Formula; Space group; Case; Functional; Remark; Result
TaN; Fm-3m; tensile loading in the [100] direction, uniaxial stress state; RPBE; in r2SCAN the structure is unstable, or nearly so, even before it's strained; "true stress in tension at 1% strain 5.97 GPa; true stress in tension at 2.5% strain 12.7 GPa; true stress in tension at 5% strain 18.8 GPa; true stress in tension at 7.5% strain 21.1 GPa; true stress in tension at 10% strain 22.2 GPa; true stress in tension at 11.3% strain 22.5 GPa"
gas-phase reaction AlH2(NEt2) → AlH3 + EtN=CHMe; -; -; transition-state theory on PBE0-D3(BJ); "not checked against measurements; the saddle lies below the separated products"; "log10(k∞/s⁻¹) at 200 °C -1.4; log10(k∞/s⁻¹) at 300 °C 1.2; log10(k∞/s⁻¹) at 400 °C 3.1"
adsorbate-free Mo(110); -; O atom (bonded to C, and to 2 Mo of the surface) of intact adsorbed butanal, surface coverage 0.89 nm⁻²; PBEsol ΔSCF on r2SCAN+rVV10 geometries; its lab check passed, but had no case like this; O 1s binding energy (referenced to the Fermi level, calibrated to one measured line) 531.42 eV
C16 CuAl2; -; Ga_Al center; PBEsol; not checked against measurements; "trace of the relaxation volume tensor 0.4 Å^3; strain derivative of the formation energy under tensile biaxial strain in the (001) plane -3 meV/%; ∂E_form/∂ε for [100] uniaxial loading with free lateral relaxation, tensile strain positive -1 meV/%"
isolated neutral O–Nb atom pair; -; lowest electronic state found, unrestricted calculation; scalar-relativistic r2SCAN; -; "difference between the numbers of majority- and minority-spin electrons at 1 Å 3; difference between the numbers of majority- and minority-spin electrons at 1.1 Å 3; difference between the numbers of majority- and minority-spin electrons at 1.2 Å 3; difference between the numbers of majority- and minority-spin electrons at 1.3 Å 3; difference between the numbers of majority- and minority-spin electrons at 1.4 Å 3"
amorphous InGaZnO4 (cooled at 3 K/ps); -; "Zn atom (with a share of the trapped electrons; neighbours O at 1.97, 1.99 and 2.17 Å; nearest metal Ga at 2.66 Å; 1.49 Å from the defect) at an O vacancy (charge 0; the missing O was bonded to 1 Ga and 2 Zn; nearest metals Zn at 1.5 Å, Ga at 1.7 Å, Zn at 1.9 Å, Zn at 3.2 Å and Zn at 3.5 Å)"; r2SCAN ΔSCF; "not checked against measurements; a learned potential made the glass"; zinc 2p core-level binding energy minus its mean value in the film without defects 0.13 eV
gaseous SnF2(NH2); -; name: amidodifluorotin; CCSD(T)//ωB97X-D3(BJ); "not checked against measurements; a structure keeps a stray imaginary mode"; adiabatic ionisation energy 8.75 eV
the gas-phase reaction W(OEt)6 → W(OH)(OEt)5 + C2H4; -; -; r2SCAN-D4//PBE0-D3(BJ); not checked against measurements; 298 K reaction enthalpy 73.4 kJ/mol
freestanding ZrO2 membrane with (-101) faces and 8 cation layers, derived from the monoclinic P21/c polymorph; -; 3 O replaced by 2 F apiece on each surface per 35 Å² cell; one-shot HSE06 on r2SCAN+rVV10 orbitals and geometries; not checked against measurements; "specific surface energy (mean of both faces, relative to the crystal and free HF and H2O at 0 K) -0.98 J/m2; relative energy (references: monoclinic P21/c bulk, free HF and free H2O, 0 K) -270.9 meV per cation; substitution energy per O replaced with 2 F, relative to the clean slab, with HF as reactant and H2O as by-product (negative if exothermic) -1.729 eV; ionisation energy minus that of the adsorbate-free film (taken from the bulk valence band edge, mean of both sides) 1.70 eV"
rock-salt SnP; Fm-3m; r2SCAN structure; r2SCAN; -; "ballistic conductance per unit area across the (001) plane 0.727 ×10¹⁵ S/m²; ballistic conductance per unit area across the (110) plane 0.831 ×10¹⁵ S/m²; ballistic conductance per unit area across the (111) plane 0.875 ×10¹⁵ S/m²"
the aqueous cleavage of the Si-Si bond of Si(SiH3)(PH2)(OH)-SiH3 (a cluster model of silicon with phosphorus) by water; -; 3 further explicit waters, in pure water, associative path; PBE0-D3(BJ)/SMD//B3LYP-D4; "this method missed its lab check; the change with temperature is unreliable"; "log10 of the reaction rate per bond in 1/s from the Eyring equation for pure water at 80 °C -4.1; log10 of the reaction rate per bond in 1/s from the Eyring equation for pure water at 160 °C -2.6"
AbA/BcB/CaC-stacked 3-layer MoS2; -; stacking listed bottom to top, anions in uppercase, under an out-of-plane electric field D/ε0, positive pointing up, fixed atomic positions, step = top minus bottom vacuum potential, excluding the drop of the applied field itself; r2SCAN+rVV10; not checked against measurements; "electrostatic potential jump at a displacement field of -2 V/nm -3189.9 mV; electrostatic potential jump at a displacement field of -1 V/nm -1649.9 mV; electrostatic potential jump at a displacement field of -0.4 V/nm -726.1 mV; electrostatic potential jump at a displacement field of 0 V/nm -110.2 mV; electrostatic potential jump at a displacement field of 0.4 V/nm 505.6 mV; electrostatic potential jump at a displacement field of 1 V/nm 1429.3 mV"
gas-phase reaction WH6 + NH3 → WH5(NH2) + H2; -; -; transition-state theory on ωB97M(2)//PBE0-D3(BJ); "not checked against measurements; the reactants first form a complex; the barrier from the reactants' complex may be much higher"; "log10 of the pseudo-first-order rate constant in s⁻¹ at 100 Pa of co-reactant and 200 °C 3.9; log10 of the pseudo-first-order rate constant in s⁻¹ at 100 Pa of co-reactant and 300 °C 3.8; log10 of the pseudo-first-order rate constant in s⁻¹ at 100 Pa of co-reactant and 400 °C 3.8"
anatase TiO2 with 1 Al for Ti and 1 V for Ti in 16 formula units; -; lowest arrangement found, stress-free, space group P1, the ideal anatase cell's axes a ≤ b, single domain at 0 K and fixed strain; PBEsol; "the same calculation in r2SCAN+rVV10 missed its lab check; the cell is polar, so this may be a frozen ferroelectric's response"; "smallest principal static dielectric constant ε_s,min 29.5; middle eigenvalue of the static dielectric tensor 51.6; largest principal zero-frequency dielectric constant 56.6"
gaseous [InMe2I]2; -; -; PBE0-D3(BJ); -; "In-C bond length (central atom to ligand) 2.138 Å; In-I bond length (central atom to ligand) 2.930 Å; q_IAO of the central In 0.76 e; q(In) of the central atom from Bader analysis 1.22 e; separation of the two central atoms 4.020 Å"
pristine (010) facet of Pnma NiSi (smallest lattice constant b); -; "surface Ni atom (bonded to 6 Si, and to Mo of the adsorbate; 1.3 Å below the adsorbate-free surface's top heavy atom) beside intact adsorbed MoO2Cl2, surface coverage 0.89 nm⁻²"; RPBE ΔSCF on r2SCAN+rVV10 geometries; "its lab check passed, but had no case like this; the thin slab distorts; the surface is metastable, as it has a lower form; its calibration, in a metal, may not carry over"; Ni 2p3/2 binding energy (referenced to the Fermi level, calibrated to one measured line) 853.48 eV